First-principles data

Crystal	Case	Method	Result
gaseous Te2	name: ditellurium	ωB97M-V//ωB97X-D3(BJ)	weight of Te-centered 5p orbitals in the relaxed anion's excess-electron orbital 99 %; r.m.s. radius of the attached electron's orbital in the geometry-optimised anion 2.2 Å
gaseous TeOBr2	name: dibromooxotellurium	ωB97M-V//ωB97X-D3(BJ)	weight of Te-centered 5p orbitals in the relaxed anion's excess-electron orbital 57 %; weight of O-centered 2p orbitals in the relaxed anion's excess-electron orbital 26 %; weight of Br-centered 4p orbitals in the relaxed anion's excess-electron orbital 15 %; r.m.s. radius of the attached electron's orbital in the geometry-optimised anion 1.9 Å
gaseous TeI	name: tellurium monoiodide	ωB97M-V//ωB97X-D3(BJ)	weight of Te-centered 5p orbitals in the relaxed anion's excess-electron orbital 90 %; weight of I-centered 5p orbitals in the relaxed anion's excess-electron orbital 9 %; r.m.s. radius of the attached electron's orbital in the geometry-optimised anion 1.9 Å
gaseous TeF4	name: tellurium tetrafluoride	ωB97M-V//ωB97X-D3(BJ)	weight of Te-centered 5p orbitals in the relaxed anion's excess-electron orbital 64 %; weight of F-centered 2p orbitals in the relaxed anion's excess-electron orbital 30 %; r.m.s. radius of the attached electron's orbital in the geometry-optimised anion 1.7 Å
gaseous TeH(OSiMe3)	name: hydrido(trimethylsiloxo)tellurium	ωB97M-V//ωB97X-D3(BJ)	weight of Te-centered 5p orbitals in the relaxed anion's excess-electron orbital 69 %; weight of O-centered 2p orbitals in the relaxed anion's excess-electron orbital 21 %; r.m.s. radius of the attached electron's orbital in the geometry-optimised anion 2.1 Å
gaseous TeH(OMe)	name: hydrido(methoxo)tellurium	ωB97M-V//ωB97X-D3(BJ)	weight of Te-centered 5p orbitals in the relaxed anion's excess-electron orbital 65 %; weight of O-centered 2p orbitals in the relaxed anion's excess-electron orbital 23 %; fraction of the excess-electron orbital not spanned by the occupied free-atom shells at the anion equilibrium geometry 4 %; r.m.s. radius of the attached electron's orbital in the geometry-optimised anion 2.1 Å
gaseous Te(OEt)2	name: diethoxotellurium	ωB97M-V//ωB97X-D3(BJ)	weight of Te-centered 5p orbitals in the relaxed anion's excess-electron orbital 90 %; weight of O-centered 2p orbitals in the relaxed anion's excess-electron orbital 6 %; r.m.s. radius of the attached electron's orbital in the geometry-optimised anion 1.7 Å